First-principles data

InGaAl2BSb5 (space group Cm)
functional: PET-MAD-S 1.6 (machine-learned potential)
mean atomic volume: 27.7 Å3/atom